First-principles data

In$_{2}$Ir$_{2}$Ca in No. 139, started as Fmmm; PBEsol; formation enthalpy: -0.25 eV atom⁻¹
LaScH2I4 in C2/m; PET-OMat-S+D3(BJ) (machine-learned potential); formation enthalpy: -1.40 eV atom⁻¹
TaSeS in No. 160, R3m order with 15% unlike pairs; r2SCAN+D3(BJ); formation enthalpy: -1.08 eV atom⁻¹
Cu$_{2}$Ni$_{5}$V in No. 139; r2SCAN (remark: doubtful: it includes the strain energy of another functional's geometry); formation enthalpy: -0.08 eV atom⁻¹
Zn$_{2}$Ca$_{3}$As$_{4}$ in No. 12; WC (remark: doubtful: it includes the strain energy of another functional's geometry); formation enthalpy: -0.85 eV atom⁻¹
V5CN4 in R-3m; MACE-MPA-0 (machine-learned potential); formation enthalpy: -0.92 eV atom⁻¹
Cr$_{5}$Ta$_{4}$Ti in No. 123; PBEsol; formation enthalpy: 0.01 eV atom⁻¹
C12H24N2Se2 in P-1; PBEsol+D3(BJ) (remark: doubtful: it includes the strain energy of another functional's geometry); formation enthalpy: -0.14 eV atom⁻¹